## Pca2_1 Hf0.5Zr0.5O2 (111) slab in vacuum (5 cation layers), spontaneous polarization along c, Hf/Zr/Hf/Zr plane sequence, top and bottom surfaces each with 1 HCl added per 45 Å²
r2SCAN+rVV10 results
remark: not checked against measurements; sensitive to the arrangement of H; the k-mesh can miss a band edge
ionization energy I at the face with positive polarization charge: 6.25 eV
ionization energy of the negative polar surface: 7.84 eV
electron affinity (EA) on the face with positive polarisation charge: 3.30 eV
EA (negative polar face): 4.90 eV
calculated energy gap (counting any surface states): 2.95 eV